| formula | system | theory | remark | coverage-induced change in adsorption energy from the clean surface (positive if weaker) [eV] |
|---|---|---|---|---|
| MoOCl3 adsorbed on Mo(110) precovered with 10.7 NH per nm² | 1.12 nm² cell | rev-vdW-DF2 | this method missed its lab check on clean surfaces; the layer rearranges into a higher form than its reference, and a lower one may exist; it may split as it lands; an adsorbed state may be short-lived | 2.50 |